First-principles data

r2SCAN+rVV10 predicts that the Si-terminated Mo$_5$Si$_3$(110)/Ag(111) interface has a W$_{sep}$ of 2.06 J m⁻², a work of adhesion W$_{ad}$ (at most 2γ_metal) of 2.06 J m⁻², an equilibrium wetting angle θ$_{eq}$ of 49 ° and an interface spacing of 1.84 Å.
DFT (r2SCAN) gives GaSb(100) contacted by La an interfacial energy of -3.14 J m⁻².
r2SCAN+rVV10 gives the CaF$_2$(110)/TiN(001) interface (remark: this method failed a lab check: a work of adhesion's change between two substrates) a W$_{sep}$ of 0.84 J m⁻², a work of adhesion W$_{ad}$ (at most 2γ_metal) of 0.84 J m⁻² and an equilibrium wetting angle θ$_{eq}$ of 122 °.
r2SCAN+rVV10 with dielectric-dependent hybrid r2SCAN band edges predicts that a cubic AlP(110)/tetragonal ZnGeP$_2$(110) junction (remark: not checked against measurements) has a valence band offset (AlP relative to ZnGeP$_2$) of -0.78 eV and a conduction band offset (AlP relative to ZnGeP$_2$) of -0.11 eV.
r2SCAN with HSE06's opening predicts that amorphous SiO2/largely crystalline HfO2 with an oxide layer of 75% Ca and 25% Ti (remark: a learned potential made the glass) has a calculated band gap of the slab of 4.529 eV.
r2SCAN with HSE06 band edges gives GaN(0001) contacted by NiZn (remark: this method failed its lab check) an n-type SBH of 0.93 eV and a p-type SBH of 2.22 eV.
r2SCAN+rVV10 with HSE06 band edges predicts that chalcopyrite CuInTe$_2$(110) with a bcc Mo(110) overlayer (remark: this method failed a lab check: a barrier's change between two metals on one substrate) has an n-type SBH of -0.02 eV and a p-type SBH of 0.85 eV.
r2SCAN with hybrid band edges gives an a-Hf$_2$Y$_2$O$_7$ gate dielectric on 4H-SiC (remark: a learned potential made the glass; this method failed a lab check: barrier for electrons) a ΔE$_c$ (Hf$_2$Y$_2$O$_7$ relative to 4H-SiC) of 0.522 eV.
r2SCAN+rVV10 gives cubic AgCl(111) covered by hexagonal V$_2$AlC(0001) a d$_{min}$ (film–substrate) of 2.37 Å and an interface dipole (ID) of 0.07 eV.
r2SCAN with HSE06 band edges predicts that Si(100) contacted by Hf$_2$Si, with Ge segregated at the interface (remark: this method failed its lab check) has an n-type SBH of 0.32 eV and a p-type SBH of 0.80 eV.
r2SCAN+rVV10 gives orthorhombic antiperovskite Sr$_3$SiO(001) covered by cubic SiGe(110) a W$_{sep}$ of 1.51 J m⁻², a d$_{min}$ (film–substrate) of 2.23 Å and an interface dipole (ID) of 2.74 eV.
r2SCAN with HSE06 band edges predicts that β-Ga$_2$O$_3$(100) contacted by TiPt$_8$ (remark: this method failed its lab check) has an n-type SBH of 0.42 eV and a p-type SBH of 3.77 eV.
r2SCAN+rVV10 with HSE06 band edges predicts that a monoclinic Cu$_2$GeS$_3$(010)/cubic InP(110) junction has a valence band offset (Cu$_2$GeS$_3$ relative to InP) of 0.62 eV and a conduction band offset (Cu$_2$GeS$_3$ relative to InP) of 0.47 eV.
r2SCAN+rVV10 predicts that M'-GdTaO$_4$(010) covered by cubic MgPd(110) has a d$_{min}$ (film–substrate) of 2.06 Å and an interface dipole (ID) of 0.62 eV.
r2SCAN+rVV10 with HSE06 band edges predicts that a trigonal HfS$_2$(0001)/tetragonal SnO$_2$(100) junction has a valence band offset (HfS$_2$ relative to SnO$_2$) of 1.94 eV and a conduction band offset (HfS$_2$ relative to SnO$_2$) of 0.93 eV.
r2SCAN+rVV10 predicts that cubic GaAs(110) covered by cubic RbBr(110) has a W$_{sep}$ of 0.28 J m⁻², a d$_{min}$ (film–substrate) of 2.56 Å and an interface dipole (ID) of -2.14 eV.
r2SCAN with HSE06 band edges predicts that β-Ga$_2$O$_3$(100) contacted by TiP (remark: this method failed its lab check) has an n-type SBH of 0.15 eV and a p-type SBH of 4.04 eV.
r2SCAN+rVV10 gives monoclinic MnPS$_3$(001) covered by trigonal Ho$_2$O$_2$Se(0001) a W$_{sep}$ of 0.32 J m⁻², a d$_{min}$ (film–substrate) of 3.04 Å and an interface dipole (ID) of 0.21 eV.
DFT (r2SCAN) predicts that an a-Dy$_{0.6}$In$_{0.4}$O$_{1.5}$ gate dielectric on 4H-SiC (remark: a learned potential made the glass) has a density of the dielectric of 7.647 g/cm³ and a high-frequency dielectric constant of the insulator of 3.996.
DFT (r2SCAN) gives the Nb$_3$Fe/a-ZrO$_2$ interface (remark: a learned potential made the glass; this method failed a lab check: effective work function on HfO₂) a metal gate effective work function of 3.848 eV.
r2SCAN+rVV10 predicts that Fddd Ag2SO4(111) on P2/c LuTaO4(010) has a W$_{sep}$ of 0.61 J m⁻², a d$_{min}$ (film–substrate) of 2.37 Å and an interface dipole (ID) of -0.37 eV.
r2SCAN+rVV10 with HSE06 band edges gives Cmcm NbB(001) on P63/mmc SrCuAs(10-10) (remark: this method failed a lab check: a barrier's change between two metals on one substrate) an n-type SBH of 0.54 eV and a p-type SBH of -0.02 eV.
r2SCAN+rVV10 with HSE06 band edges predicts that a cubic K$_2$Pt(111)/tetragonal SnO(001) junction has a valence band offset (K$_2$Pt relative to SnO) of 0.38 eV and a conduction band offset (K$_2$Pt relative to SnO) of 1.96 eV.
r2SCAN+rVV10 gives monoclinic Nb$_2$O$_5$(111) covered by cubic Nb$_3$Al$_2$C(100) a d$_{min}$ (film–substrate) of 1.82 Å and an interface dipole (ID) of -0.34 eV.